{"compound": "parallel bilayer of MoSe2 with its upper layer shifted 1/6 of the cell's long diagonal from AbA AbA stacking", "system": "at +4% biaxial strain, sites lettered from the bottom, anions in capitals, AbA BcB is at 1/3", "method": "r²SCAN+rVV10", "remark": "not checked against measurements", "ΔE relative to AbA BcB stacking [meV per unit cell]": 54.06, "vertical separation between the closest atomic planes of neighboring layers [Å]": 3.587, "ΔV (top vacuum − bottom vacuum) [mV]": -9.8}